DFT results

Calculations on the gas-phase ion-pair formation e⁻ + GaMe(iBu) → Ga(iBu)⁺ + CH3⁻ + e⁻ with CCSD(T)//ωB97X-D3(BJ) (remark: not checked against measurements) yield a reaction threshold energy from thermochemistry at 0 K of 8.68 eV. Calculations on the point defect Os<sub>Ga</sub> in IGZO (InGaZnO<sub>4</sub>) in P2/m (ordered cation distribution, stable (not metastable) configuration for each charge state) with r²SCAN (remark: the supercell may bias an open shell's anisotropy; not checked against measurements) yield a formation energy shift per percent of tensile biaxial (001) strain, q = +2, at E<sub>F</sub> = E<sub>V</sub> of 33 meV/% and a dE_f/dε (uniaxial stress ∥ [100], tensile ε > 0, q = +2, E<sub>F</sub> = E<sub>VBM</sub>) of 1 meV/%. Calculations on the Na + Ni system (two neutral atoms in free space) (lowest electronic state found, interaction energy divided by the bare nuclear Coulomb repulsion) with scalar-relativistic r2SCAN (remark: not checked against measurements) yield a screening function of the repulsive pair potential at 0.15 Å of 0.352, a screening function of the repulsive pair potential at 0.2 Å of 0.268, a screening function of the repulsive pair potential at 0.25 Å of 0.212, a screening function of the repulsive pair potential at 0.3 Å of 0.170, a screening function of the repulsive pair potential at 0.35 Å of 0.133 and a screening function of the repulsive pair potential at 0.4 Å of 0.105. With r²SCAN, we obtain for the point defect He<sub>i</sub> in 4H-silicon carbide in P6<sub>3</sub>mc (at the lowest point of the migration energy curve) (remark: a rival form or path lies close; not checked against measurements) a lowest principal elastic dipole moment at charge 0 (positive sign: defect expands the lattice) of 3.6 eV, a median of the three elastic dipole tensor eigenvalues for the defect with charge 0 (positive when the crystal tends to expand) of 5.7 eV and an elastic dipole tensor, max. principal value (q = 0, > 0 for expansion) of 5.7 eV. With PBEsol, we obtain for B-substituted wurtzite GaN (8.33% cation-site substitution) ((0001) film, +3% biaxial strain, one Ga<sub>44</sub>B<sub>4</sub>N<sub>48</sub> SQS) (remark: not checked against measurements) a static dielectric constant in the c-plane, strain-clamped of 11.49 and an ε<sub>∥</sub>(0) for E ∥ c at fixed strain of 11.75. Calculations on the band of the O-H stretch of weakly hydrogen-bonded OH bonded to Si (one mode per cell) at the reacting site after the step Mo(CO)6 → Mo(CO)5* + CO on α-cristobalite SiO2(101) with 4.9 single silanols per nm² (1.6 nm² cell) with r2SCAN+rVV10 (remark: not checked against measurements; the product may have lower forms) yield a per-cell infrared absorption intensity for light polarized normal to the surface of 36 km/mol. Calculations on an O atom (bonded to 2 Ga and 2 Zn; 2.65 Å from the defect) at an O vacancy holding one H (charge -1; as H on metal; the missing O was bonded to 2 Ga and 1 Zn; nearest metals Ga at 1.8 Å, Zn at 2.0 Å, Ga at 2.4 Å, Zn at 2.5 Å and Zn at 3.1 Å) in a-In–Ga–Zn–O with cation ratio In:Ga:Zn = 1:3:6 with r²SCAN (remark: such values missed their lab check; a learned potential made the glass; it may ionize in a larger cell; metals trap two of the electrons, and in HSE06 such forms are almost never as stable as charge +1; the sign means little, as η is near 1) yield an oxygen-17 quadrupolar coupling C_Q of -4.02 MHz and a quadrupole asymmetry parameter η of 0.91. With PBEsol + Boltzmann transport, we obtain for Sc<sub>3</sub>MgRu<sub>2</sub> in P4/mmm (remark: the same calculation in r2SCAN missed its lab check) a ρ<sub>ph</sub> along the a axis at 373 K of 17.3 μΩ cm, a ρ<sub>c</sub>(373 K), phonon-limited of 13.4 μΩ cm and a direction-averaged phonon-limited resistivity at 373 K of 15.8 μΩ cm.